Calculated properties

initially bare bixbyite In2O3(111) surface at an adsorbed HF coverage of 3.4 nm⁻², A = 1.78 nm² per surface cell by r2SCAN+rVV10 (remark: a rebuilt layer, which a real surface needn't reach; from a provisional projection) -> mean H-O ICOHP (added H bonded to 1 O) -9.19 eV, mean H-O bond order ICOBI (added H bonded to 1 O) 0.77
SiO2(101) (α-cristobalite, 4.9 F/nm² termination + 2.5 adsorbed HF/nm²), A = 1.63 nm² per surface cell by r2SCAN+rVV10 (remark: a rebuilt layer, which a real surface needn't reach; from a provisional projection) -> mean H-O ICOHP (added H bonded to 1 O) -9.53 eV, mean H-O bond order ICOBI (added H bonded to 1 O) 0.77